Computed values

compound; space group; system; functional; E_strained − E_unstrained [meV/atom]; average in-plane stress (tensile positive) [GPa]
Ga4P2AsSb; P3m1; biaxially strained by -1.5% in the (0001) plane; DFT-r2SCAN; 5.880; -2.684